Formula & Symmetry & Case & measured & Theory & Result \\
\hline
molybdenum dinitride & P-6m2, #187 & - & - & DFT (r2SCAN) & density 7.26 g/cm³; energy above competing phases 41 meV/atom; cohesive energy 5.47 eV/atom \\
(O2)Al2F8 & P21 & - & - & r2SCAN+rVV10 & volume 11 Å³ per atom \\
Na3MnO4 & Pmn21, #31 & - & - & r2SCAN+U & energy of formation -1.8 eV per atom \\
TaFe2C & I4/mmm, #139 & - & - & DFT (r2SCAN) & shear modulus 123 GPa; Young's modulus 312 GPa \\
Ba3MoOSe4 & Cm, #8 & - & - & DFT (r2SCAN) & theoretical band gap 0.5 eV \\
Fe6GeO8 & R-3, #148 & - & - & r2SCAN+U & theoretical least direct gap 2.09 eV \\
Ti2TaVN6 & Pmn21, #31 & - & - & DFT (r2SCAN) & net moment 0.0 μB per atom \\
WMoN4 & P-6m2, #187 & - & - & DFT (r2SCAN) & bulk modulus 363 GPa \\
FeCoAl3 & P3m1, #156 & - & - & DFT (r2SCAN) & volume 14 Å³ per atom \\
Bi2IrTe5 & P2/m, #10 & - & - & r2SCAN+rVV10 & theoretical band gap 0.0 eV \\
HgSe & Pnma & - & - & G₀W₀@HSE06 with spin-orbit coupling & inversion energy by G0W0 (negative if inverted) 2.54 eV; margin of the class by G0W0 2.54 eV \\
Cs2AgVSe4 & Fddd, #70 & - & - & hybrid DFT (HSE06) & volume 50 Å³ per atom \\
HfMoO5 & Pnma, #62 & - & - & r2SCAN+rVV10 & theoretical band gap 2.9 eV \\
CaY2HfSe6 & Fdd2 & - & - & DFT (r2SCAN) & volume 28 Å³ per atom \\
LaAl4Si3 & P21/m, #11 & - & - & the learned potential PET-MAD, at its own relaxed structure and not DFT's & volume in a learned potential, at its own relaxed structure 20.50 Å³ per atom; formation energy in a learned potential, at its own relaxed structures -0.188 eV per atom; energy above rivals in a learned potential, at its own relaxed structures 104 meV per atom \\
orthorhombic aluminum tungstate & - & - & - & r2SCAN+U & net moment 0.0 μB per atom \\
tetragonal thallium indium ditelluride & - & - & band gap = 0.86 eV (indirect) & evGW0 & theoretical band gap 1.3 eV \\
TiCr2GaC2 & P63/mmc, #194 & - & - & DFT (r2SCAN) & energy of formation -0.4 eV per atom \\
TiCo2Zn & Fm-3m, #225 & - & - & DFT (r2SCAN) & bulk modulus 147 GPa \\
Mn6Zn2CN & P4/mmm, #123 & - & - & r2SCAN with spin-orbit coupling in second variation & orbital moment of the most magnetic atom in r2SCAN 0.005 μB \\
Cs3BaInSn3 & C2/c, #15 & - & - & DFT (r2SCAN) & energy of formation -0.4 eV per atom \\
vanadium monoxide & Pbcm, #57 & transition: Néel & - & HSE06 fit to orders, Monte Carlo & Néel temperature by the fit to orders in HSE06 946 K \\
MgMn8V3W4O24 & R3 & - & - & r2SCAN+U & volume 11 Å³ per atom \\
Mn2Sn & P4/nmm, #129 & - & Mn2Sn (P63/mmc): saturation moment per atom = 0.9 μB & r2SCAN+rVV10 & net moment 0.0 μB per atom \\
Mn2NiAu & I4/mmm, #139 & (100) slab & - & DFT (r2SCAN) & surface energy 1.4 J/m² \\
Sc4Zr5S9 & P-6m2, #187 & - & - & r2SCAN+rVV10 & shear modulus 83 GPa; Young's modulus 206 GPa \\
Si2Sb3 & P-3m1 & - & - & r2SCAN+rVV10 & volume 27 Å³ per atom \\
MgOs2O6 & C2/m, #12 & - & - & hybrid DFT (HSE06) & theoretical band gap 1.5 eV \\
Mg2TiNbO5N & P1, #1 & - & - & DFT (r2SCAN) & energy of formation -2.7 eV per atom \\
MgCrC2O6 & C2/c, #15 & - & - & r2SCAN+U+rVV10 & volume 11 Å³ per atom \\
Co3Ni4Cu & R-3m, #166 & (01-18) slab & - & DFT (r2SCAN) & surface energy 2.1 J/m² \\
In2V2Te5 & P-3m1, #164 & - & - & r2SCAN+rVV10 & density 5.87 g/cm³; energy above competing phases 3 meV/atom; cohesive energy 3.59 eV/atom; states at Fermi level 0.01 per eV per atom \\